Simulation summary

## Bi3SbTe6 [Cm], neutral Bi vacancy (site 1 of 3), 30-atom cell, from the pure elements
LAK results
remark: doubtful: it includes the strain energy of another functional's geometry
E_f: 1.75 eV

## orthorhombic Ca3SiO [Imma], neutral native oxygen interstitial, 30-atom supercell, elemental reference states
MACE-MPA-0 (machine-learned potential) results
E_f: -4.38 eV

## orthorhombic Cr2ZrN3 [Fmmm], neutral carbon interstitial, 24-atom supercell, elemental reference states
DFT (PBEsol) results
E_f: 2.70 eV

## tetragonal NbTaTiC3 [I4mm], neutral vacant carbon site (next to 1 Nb, 1 Ta and 4 Ti), 30-atom supercell, elemental reference states
DFT (PBE) results
E_f: 0.58 eV